Computed values

According to PBE, KMoO3 [Pm-3m] has a mean atomic volume of 12 Å³ per atom.